YPtIn (P-62m, no. 189)
functional: DFT-r2SCAN
mean ε2 over 800–2500 nm (interband only, no Drude term): 22

KLuMo2O8 (P-3m1, no. 164)
functional: DFT-r2SCAN
calculated bandgap energy: 4.49 eV